DFT results

crystal & symmetry & functional & remark & result \\
\hline
Co$_2$GeSi & P2$_1$, no. 4 & GGA-PBE & - & shortest distance between two atoms 2.326 Å \\
InTiO$_3$ & R3c, no. 161 & r²SCAN & doubtful: it includes the strain energy of another functional's geometry & energy of mixing from Ti2O3 and In2O3 in the R-3c structure 124.8 meV/atom \\